Simulation summary

Compound; Space group; lab value; Method; Result
Nb2In2C; #164; -; r2SCAN+rVV10; "density 8.19 g/cm³; energy above competing phases 111 meV/atom; cohesive energy 5.63 eV/atom; states at Fermi level 0.71 per eV per atom"
Nb3WCrSiB2; Fmm2; -; r²SCAN; "density 9.06 g/cm³; energy above competing phases 9 meV/atom; cohesive energy 6.58 eV/atom; states at Fermi level 0.38 per eV per atom"
Hf10Ga3Pb2C6; #187; -; r²SCAN; "density 11.77 g/cm³; energy above competing phases 29 meV/atom; cohesive energy 6.70 eV/atom; states at Fermi level 0.29 per eV per atom"
CuSi5(P2O7)6; #2; -; r²SCAN; "density 3.00 g/cm³; energy above competing phases 39 meV/atom; cohesive energy 5.44 eV/atom"
SnVO4; #15; -; r²SCAN; "density 4.12 g/cm³; energy above competing phases 103 meV/atom; cohesive energy 5.33 eV/atom"
VGa3; I4/mmm; -; r2SCAN+rVV10; "density 7.58 g/cm³; energy above competing phases 62 meV/atom; cohesive energy 3.72 eV/atom; states at Fermi level 0.19 per eV per atom"
CsHf20HTe8; #25; -; r2SCAN+rVV10; "density 9.49 g/cm³; cohesive energy 5.72 eV/atom; states at Fermi level 0.48 per eV per atom"
KCuRh2Se4; #63; -; r2SCAN+rVV10; "density 6.48 g/cm³; cohesive energy 3.86 eV/atom; states at Fermi level 0.313 per eV per atom"
Bi2Se3; Pmmn; "Bi2Se3 (R-3m): cohesive energy 2.62 eV per atom (heats of formation); Bi2Se3 (hexagonal, R-3m): density 7.5 g/cm³ (298 K)"; r2SCAN+rVV10; "density 7.23 g/cm³; energy above competing phases 155 meV/atom; cohesive energy 2.92 eV/atom; states at Fermi level 0.29 per eV per atom"
Rb2AgVTe4; Fddd; -; r2SCAN+rVV10; "density 4.89 g/cm³; energy above competing phases 37 meV/atom; cohesive energy 3.18 eV/atom"
NiSc2RuTe2; I-42d; -; r2SCAN+rVV10; "density 7.17 g/cm³; energy above competing phases 86 meV/atom; cohesive energy 5.06 eV/atom"
SrLaCoCuGe2N2; #25; -; GGA-PBEsol; "density 6.82 g/cm³; states at Fermi level 0.42 per eV per atom"